First-principles data

1. Al3BCa4CrO14Si in P1: r2SCAN+U bulk modulus 110 GPa
2. CoPt(NH3)4(C2O4)2·4H2O in I222: r2SCAN+U+rVV10 shifted to the HSE06 gap onset of direct absorption at 1 per μm 4.52 eV, computed onset above band gap 0.03 eV, onset of direct absorption at 10 per μm 4.57 eV, direct absorption at 589 nm 0.00 per μm, efficiency of an ideal solar cell 0.5 μm thick by direct absorption 0.0 %